First-principles data

Task: estimate the r²SCAN+rVV10 result for a surface N atom (bonded to 2 H and Si, and to Mg of the adsorbate; level with the adsorbate-free surface's top heavy atom; one of 2 alike) beside the adsorbed product of the step N-H* + MgCp2 → N-Mg(C5H5)* + CpH on β-Si3N4(0001) with 6.0 NH2 and 6.0 NH per nm² (coverage 0.67 per nm²) (remark: the product may have lower forms).
Answer: d(N–H) 1.02 angstrom, d(N–Si) 1.77 angstrom and N(surface)-Mg(adsorbate) bond distance 2.22 angstrom